First-principles data

Crystal	Space group	System	Functional	Result
YRe4Si2	P42/mnm	(001) surface, 4.1 Å film	HSE06	density of electronic states g(E) within roughly 0.2 eV on either side of the Fermi level 0.573 states/eV per atom
V2Ru	-	thin film exposing the (0001) face, thickness ≈ 13 Å, indexed as {111} in the underlying cubic cell	optB86b-vdW	density of electronic states g(E) within roughly 0.2 eV on either side of the Fermi level 0.944 states/eV per atom
Ta2W	P-3m1	-	PBEsol	density of electronic states g(E) within roughly 0.2 eV on either side of the Fermi level 0.955 states/eV per atom; mean carrier speed at the Fermi energy 4.855 10⁵ m/s
Y2GaTe	R-3m	-	PBEsol	density of electronic states g(E) within roughly 0.2 eV on either side of the Fermi level 0.411 states/eV per atom; mean carrier speed at the Fermi energy 5.245 10⁵ m/s; polycrystalline shear modulus in the Voigt-Reuss-Hill approximation 30.40 GPa; E_VRH 78.84 GPa; elastic stiffness coefficient c11 100.2 GPa; elastic stiffness coefficient c12 36.16 GPa